Simulation summary

Compound	Case	Functional	Remark	Highest harmonic wavenumber of H [cm-1]	Bader charge of H [e]
an O vacancy holding one H in amorphous In-Zn oxide (In:Zn = 1:2)	charge +1, with H bonded to Zn at 1.68 Å, In at 1.96 Å, and 2.87 Å from the nearest O	r2SCAN	a learned potential made the glass; this method's wavenumbers just missed their lab check	1348	-0.46
H interstitial in amorphous In-Ga-O (In:Ga = 2:1)	H attached to In (1.88 Å) and a second In (1.92 Å), 2.64 Å from the closest O, charge state q = -1	r2SCAN	a learned potential made the glass; this method's wavenumbers just missed their lab check	1562	-0.45
H interstitial in amorphous InGaZnO₄ (cooling rate 270 K/ps)	charge: -1, H–Ga bond: 1.55 Å, nearest O to H: 2.71 Å	r2SCAN	a learned potential made the glass; this method's wavenumbers just missed their lab check	1920	-0.38
H interstitial in amorphous Ga-Zn-O (Ga:Zn = 1:1)	H attached to Zn (1.65 Å) and a second Zn (1.82 Å), 2.68 Å from the closest O, charge state q = -1	r2SCAN	a learned potential made the glass; this method's wavenumbers just missed their lab check	1551	-0.45
H interstitial in amorphous Ga-Zn-O (Ga:Zn = 5:1)	charge: -1, H–Zn bond: 1.72 Å, H–Ga bond: 1.75 Å, nearest O to H: 2.50 Å	r2SCAN	a learned potential made the glass; this method's wavenumbers just missed their lab check	1514	-0.47
H_O in a-InSnO (In:Sn = 9:1)	charge: -1, H–In bonds: 1.90 Å, 2.19 Å, 2.21 Å, H to nearest O: 2.66 Å	r2SCAN	a learned potential made the glass; this method's wavenumbers just missed their lab check	1282	-0.48
H interstitial in amorphous In-Ga-O (In:Ga = 1:5)	charge: -1, H–In bond: 1.76 Å, nearest O to H: 2.58 Å	r2SCAN	a learned potential made the glass; this method's wavenumbers just missed their lab check	1657	-0.40
H_O in a-InGaO (In:Ga = 1:2)	H attached to Ga (1.68 Å) and a second Ga (1.72 Å), 2.47 Å from the closest O, charge state q = -1	r2SCAN	a learned potential made the glass; this method's wavenumbers just missed their lab check	1724	-0.47
one H atom captured in an O vacancy in a-InGaZnO_x (In:Ga:Zn = 4:2:3)	H attached to Zn (1.70 Å) and a second Zn (1.71 Å), 2.70 Å from the closest O, charge state q = +1	r2SCAN	a learned potential made the glass; this method's wavenumbers just missed their lab check	1624	-0.46
one H atom captured in an O vacancy in a-InGaZnO_x (In:Ga:Zn = 4:1:1)	H attached to In (1.92 Å) and a second In (2.03 Å), 2.73 Å from the closest O, charge state q = +1	r2SCAN	a learned potential made the glass; this method's wavenumbers just missed their lab check	1156	-0.47
H_O in a-GaZnO (Ga:Zn = 1:5)	H attached to Ga (1.74 Å) and a second Ga (1.74 Å), 2.64 Å from the closest O, charge state q = +1	r2SCAN	a learned potential made the glass; this method's wavenumbers just missed their lab check	1492	-0.49
one H atom captured in an O vacancy in a-InSnZnO_x (In:Sn:Zn = 1:1:1)	H attached to In (1.82 Å) and a second In (2.31 Å), 2.55 Å from the closest O, charge state q = -1	r2SCAN	a learned potential made the glass; this method's wavenumbers just missed their lab check	1511	-0.44
H_i defect in amorphous In-Ga-Zn oxide, cation ratio In:Ga:Zn = 1:3:6	H attached to Zn (1.68 Å) and a second Zn (1.68 Å), 2.28 Å from the closest O, charge state q = -1	r2SCAN	a learned potential made the glass; this method's wavenumbers just missed their lab check	1434	-0.41
one H atom captured in an O vacancy in a-InGaZnO_x (In:Ga:Zn = 3:1:2)	charge: +1, H–In bond: 1.79 Å, nearest O to H: 2.85 Å	r2SCAN	a learned potential made the glass; this method's wavenumbers just missed their lab check	1508	-0.43
H_i defect in amorphous In-Ga-Zn oxide, cation ratio In:Ga:Zn = 1:2:1	charge: -1, H–Ga bond: 1.56 Å, nearest O to H: 2.59 Å	r2SCAN	a learned potential made the glass; this method's wavenumbers just missed their lab check	1914	-0.42
one H atom captured in an O vacancy in a-InGaZnO_x (In:Ga:Zn = 5:1:6)	charge: -1, H–Ga bond: 1.59 Å, H–In bond: 2.19 Å, nearest O to H: 2.68 Å	r2SCAN	a learned potential made the glass; this method's wavenumbers just missed their lab check	1724	-0.43